Computed values

r2SCAN on r2SCAN+rVV10 geometries predicts that reacted CF2 (turned into CH2F2O (with H2O from the slab, with no bond to the surface)) on amorphous Al2O3 surface with OH at an areal density of 7.2 nm⁻² (surface coverage 0.90 nm⁻²) (remark: one small patch, and a learned potential made the glass; the surface is metastable, as it has a lower form; other products may be lower) has a ΔE_vac relative to the adsorbate-free surface of -0.24 eV.
r2SCAN on r2SCAN+rVV10 geometries predicts that intact adsorbed PhSH on α-cristobalite SiO2(101) surface with 4.9 single silanol groups per nm² (surface coverage 0.61 nm⁻²) has a ΔE_vac relative to the adsorbate-free surface of -0.15 eV.